First-principles data

amorphous HfO₂ film surface with an areal OH density of 6.7/nm², reaction HfCl4 → HfCl3* + Cl* at a full inhibitor layer of butyl(dimethylamino)dimethylsilane (bound by SiMe2(nBu)(NMe2) + H* → SiC6H15* + C2H7N; 2.5 per nm²), 1.19 nm² cell, gas at 10 Pa; transition-state theory on optB88-vdW//r2SCAN+rVV10 (remark: not checked against measurements; from a constrained structure, not a true saddle; in the adsorbed product the ligand only bridges to the surface; one patch of a glass that a learned potential made; other bonds change too; the top may be a constrained point on the way into the layer; the top of the way in, as none of the reaction's own was located; with estimated vibrations); log10 of the net rate per site in s⁻¹ at 150 °C, ignoring competing reactions: -12.7; log10 of the net rate per site in s⁻¹ at 250 °C, ignoring competing reactions: -10.6; log10 of the net rate per site in s⁻¹ at 350 °C, ignoring competing reactions: -9.2
bare TiN(100), reaction [C6H9]* + RuO4 → [C6H9]O2RuO2* at a full inhibitor layer of 1-hexyne (bound by BuCCH → C6H9* + ½ H2; 5.6 per nm²), less one molecule per cell,, 1.78 nm² cell; rev-vdW-DF2//r2SCAN+rVV10 (remark: not checked against measurements; an unconfirmed saddle; its electronic state is in doubt; other bonds change too); transition-state energy referenced to the reactants at infinite separation: -3.77 eV